formula & case & method & remark & log10 of the net rate per site in s⁻¹ at 150 °C, ignoring competing reactions & log10 of the net rate per site in s⁻¹ at 250 °C, ignoring competing reactions & log10 of the net rate per site in s⁻¹ at 350 °C, ignoring competing reactions & log10 of the net rate per site in s⁻¹ at 450 °C, ignoring competing reactions \\
\hline
methylated amorphous SiO2 (a model of SiOCH), with 2.8 Si-CH3 and 1.4 OH per nm², carrying the product of O-H* + Ru(C6H6)(chd) → O-Ru(C6H6)(chd·H)* & reaction Ru(C6H6)(chd·H)* + H2 → Ru(chd·H)(H2)* + C6H6 (with further changes of bonds), 1.45 nm² periodic slab, gas held at 10 Pa & transition-state theory on r²SCAN+rVV10 & not checked against measurements; a lower path may exist; one patch of a glass that a learned potential made; other bonds change too; the slab may have a lower form & -9.3 & -6.7 & -4.9 & -3.6 \\